{"formula": "wurtzite AlN", "sg": "P63mc", "case": "Sc on Al's site next to interstitial N, charge +2, spin 1/2, about Cs symmetry, nucleus: Al with 4 N at 1.86 to 1.92 Å, 3.37 Å from the atom with the most spin, mean of 2 alike", "xc": "r²SCAN on HSE06 geometries", "²⁷Al quadrupolar coupling constant [MHz]": 4.21, "N↑ − N↓ in the atom's Voronoi cell [electrons]": 0.001}